At the r2SCAN level, Ni_Ga at the As core of the vacancy-type Frank partial in GaAs (gallium monoarsenide) [F-43m, no. 216] (b = 1/3⟨111⟩, line direction ⟨110⟩, stacking fault on (111), lowest-energy core structure found, one defect per 16.0 Å of dislocation line) shows a distance between nickel and its closest atom in the bulk, charge -1 of 2.35 Å, a Löwdin partial charge of Ni in the bulk for the -1 charge state of 0.81 e and a Hirshfeld magnetic moment of Ni in the bulk in charge state -1 of 1.25 Bohr magnetons.